formula, space group, case, functional, result
CsCl-type RhMn, -, +2% biaxial strain in the (001) plane, r2SCAN, net magnetization 2.11 Bohr magnetons per atom
GaAuSTe, R3m, at 1 GPa, PBE+D3(BJ), average DOS within approximately ±0.2 eV of the Fermi level 0.115 states/eV per atom